{"compound": "chalcopyrite AgAlS2", "space_group": "I-42d", "system": "Te substituting for Al, 1 in 10", "method": "DFT-PBEsol", "net spin magnetic moment per cell [μ_B]": 1, "largest atomic spin magnetic moment [μ_B]": 0.248}
{"compound": "TiGe3O8", "space_group": "Pmmm", "system": "Sb substituting for Ti, 1 in 4", "method": "DFT-PBEsol", "net spin magnetic moment per cell [μ_B]": 0.926, "largest atomic spin magnetic moment [μ_B]": 0.273}
{"compound": "AgCs3F4", "space_group": "#71", "system": "neutral vacancy on the cesium sublattice (8-fold site), cell size N_atoms = 32", "method": "DFT-r2SCAN", "net spin magnetic moment per cell [μ_B]": 1, "largest atomic spin magnetic moment [μ_B]": 0.294}
{"compound": "Y3Sc2In3N8", "space_group": "C2/m", "system": "neutral In vacancy (site 1 of 2), 32-atom cell", "method": "AK13", "net spin magnetic moment per cell [μ_B]": 2.994, "largest atomic spin magnetic moment [μ_B]": 0.382}
{"compound": "Cl3Cs2I3Zr", "space_group": "#42", "system": "tellurium-on-chlorine substitution (site 2 of 2), doped with 16.7% tellurium", "method": "DFT-r2SCAN", "net spin magnetic moment per cell [μ_B]": 1, "largest atomic spin magnetic moment [μ_B]": 0.438}
{"compound": "CaLa2O4", "space_group": "Fd-3m", "system": "F substituting for O, 1 in 16", "method": "DFT-r2SCAN", "net spin magnetic moment per cell [μ_B]": 1, "largest atomic spin magnetic moment [μ_B]": 0.092}
{"compound": "BaO3Zr", "space_group": "#140", "system": "calcium-on-zirconium substitution, site fraction 1/8", "method": "SCAN+rVV10", "net spin magnetic moment per cell [μ_B]": 1.995, "largest atomic spin magnetic moment [μ_B]": 0.191}
{"compound": "orthorhombic CuGeO3", "space_group": "#51", "system": "lithium-on-germanium substitution, site fraction 1/6", "method": "N12", "remark": "not the ground state", "net spin magnetic moment per cell [μ_B]": 5.015, "largest atomic spin magnetic moment [μ_B]": 0.540}
{"compound": "Au2Cl5K8Te", "space_group": "#65", "system": "long dopant–dopant distance", "method": "BEEF-vdW", "net spin magnetic moment per cell [μ_B]": 2, "largest atomic spin magnetic moment [μ_B]": 0.423}
{"compound": "SnPtO4", "system": "neutral Sn vacancy in a sheet, 36-atom cell", "method": "DFT-PBEsol", "remark": "doubtful: two programs disagree under PBEsol", "net spin magnetic moment per cell [μ_B]": 2.066, "largest atomic spin magnetic moment [μ_B]": 0.207}
{"compound": "Al5As7In3P", "space_group": "#160", "system": "neutral vacancy on the arsenic sublattice (site 1 of 7), cell size N_atoms = 48", "method": "DFT-HSE06", "remark": "doubtful: the k-mesh, or the interpolation on it, may be too coarse", "net spin magnetic moment per cell [μ_B]": 1}
{"compound": "Al3As2GaP2", "space_group": "#38", "system": "tin-on-arsenic substitution, site fraction 1/8", "method": "DFT-PBEsol", "remark": "doubtful", "net spin magnetic moment per cell [μ_B]": 0.202, "largest atomic spin magnetic moment [μ_B]": 0.040}
{"compound": "akimotoite (MgO3Si)", "space_group": "#148", "system": "gallium-on-magnesium substitution, site fraction 1/14", "method": "DFT-r2SCAN", "remark": "doubtful: the cell isn't fully relaxed", "net spin magnetic moment per cell [μ_B]": 1, "largest atomic spin magnetic moment [μ_B]": 0.254}
{"compound": "LiCaMgSiN3", "space_group": "C2/m", "system": "O substituting for N (4-fold site), 1 in 12", "method": "DFT-PBEsol", "net spin magnetic moment per cell [μ_B]": 1, "largest atomic spin magnetic moment [μ_B]": 0.058}
{"compound": "wurtzite InP", "system": "nickel-on-indium substitution, site fraction 1/18", "method": "DFT-HSE06", "remark": "doubtful", "net spin magnetic moment per cell [μ_B]": 3, "largest atomic spin magnetic moment [μ_B]": 1.426}
{"compound": "HfO8Si2Ti", "space_group": "#21", "system": "neutral vacancy on the hafnium sublattice, cell size N_atoms = 48", "method": "DFT-r2SCAN", "net spin magnetic moment per cell [μ_B]": 4, "largest atomic spin magnetic moment [μ_B]": 1.002}
{"compound": "vacancy-ordered double perovskite Cl6K2Ti", "system": "barium-on-potassium substitution, site fraction 1/8", "method": "DFT-r2SCAN", "net spin magnetic moment per cell [μ_B]": 1, "largest atomic spin magnetic moment [μ_B]": 0.236}
{"compound": "AlCa2Cu4Ge3", "space_group": "#21", "system": "manganese-on-copper substitution (site 3 of 3), site fraction 1/12", "method": "DFT-PBEsol", "remark": "doubtful", "net spin magnetic moment per cell [μ_B]": 2.794}
{"compound": "Ba4O10Zr3", "space_group": "#139", "system": "sodium-on-barium substitution (9-fold site), site fraction 1/8", "method": "DFT-r2SCAN", "net spin magnetic moment per cell [μ_B]": 0.998, "largest atomic spin magnetic moment [μ_B]": 0.106}
{"compound": "Cu2MnS4Sb", "space_group": "#121", "system": "neutral vacancy on the antimony sublattice, cell size N_atoms = 32", "method": "DFT-HSE06", "net spin magnetic moment per cell [μ_B]": 14.71, "largest atomic spin magnetic moment [μ_B]": 4.321}
{"compound": "Br3CdIn", "space_group": "#62", "system": "sulfur-on-bromine substitution (2-fold site), site fraction 1/24", "method": "r2SCAN+rVV10", "net spin magnetic moment per cell [μ_B]": 1, "largest atomic spin magnetic moment [μ_B]": 0.253}
{"compound": "Cd2Zn6S5Te3", "space_group": "P3m1", "system": "Cu substituting for Zn (site 5 of 6), 1 in 18", "method": "DFT-r2SCAN", "remark": "doubtful", "net spin magnetic moment per cell [μ_B]": 0.216, "largest atomic spin magnetic moment [μ_B]": 0.043}
{"compound": "GaKPo2", "space_group": "#140", "system": "lead-on-gallium substitution, site fraction 1/8", "method": "r2SCAN+rVV10", "remark": "doubtful", "net spin magnetic moment per cell [μ_B]": 0.500, "largest atomic spin magnetic moment [μ_B]": 0.048}
{"compound": "Ba3BiO9Rh2", "space_group": "#164", "system": "neutral carbon at an interstitial site, cell size N_atoms = 30", "method": "DFT-r2SCAN", "net spin magnetic moment per cell [μ_B]": 2, "largest atomic spin magnetic moment [μ_B]": 0.617}
{"compound": "Ba4Ta2O9", "space_group": "P63/m", "system": "Sr substituting for Ta, 1 in 4", "method": "MVS", "net spin magnetic moment per cell [μ_B]": 3.015, "largest atomic spin magnetic moment [μ_B]": 0.829}
{"compound": "Al2As2Cs2O9", "space_group": "#2", "system": "silicon-on-arsenic substitution, site fraction 1/4", "method": "DFT-r2SCAN", "net spin magnetic moment per cell [μ_B]": 1, "largest atomic spin magnetic moment [μ_B]": 0.665}
{"compound": "kesterite-type Cu2S4SnZn", "system": "bismuth-on-tin substitution, site fraction 1/5", "method": "r2SCAN+D3(BJ)", "net spin magnetic moment per cell [μ_B]": 0.925, "largest atomic spin magnetic moment [μ_B]": 0.074}
{"compound": "O3ScY", "space_group": "#74", "system": "barium-on-yttrium substitution, site fraction 1/6", "method": "DFT-PBEsol", "remark": "doubtful: the moment doesn't fit the electron count, so bands are partly filled on this k-mesh", "net spin magnetic moment per cell [μ_B]": 0.787, "largest atomic spin magnetic moment [μ_B]": 0.330}
{"compound": "Ag2F6Ir", "space_group": "#162", "system": "mercury-on-silver substitution, site fraction 1/6", "method": "HISS", "net spin magnetic moment per cell [μ_B]": 2, "largest atomic spin magnetic moment [μ_B]": 0.431}
{"compound": "InN7Sc4Y2", "space_group": "#12", "system": "neutral vacancy on the scandium sublattice (site 1 of 2), cell size N_atoms = 42", "method": "DFT (LDA)", "remark": "doubtful: the moment doesn't fit the electron count, so bands are partly filled on this k-mesh", "net spin magnetic moment per cell [μ_B]": 0.870, "largest atomic spin magnetic moment [μ_B]": 0.121}
{"compound": "chalcopyrite As2SnZn", "space_group": "#122", "system": "iron-on-tin substitution, site fraction 1/10", "method": "DFT-r2SCAN", "net spin magnetic moment per cell [μ_B]": 4, "largest atomic spin magnetic moment [μ_B]": 3.445}
{"compound": "C2HO2", "space_group": "#11", "system": "bromine-on-oxygen substitution (site 4 of 4), site fraction 1/16", "method": "DFT (LDA)", "net spin magnetic moment per cell [μ_B]": 1, "largest atomic spin magnetic moment [μ_B]": 0.166}